Calculated properties

crystal	case	method	remark	segregation energy at the most stable site, relative to a substitutional site in bulk Cu (negative = favorable segregation) [eV]
Ag at the Σ17 (410)[001] symmetric tilt grain boundary in fcc Cu	one solute atom per 0.79 nm²	DFT (r2SCAN)	this method missed its lab check	-0.87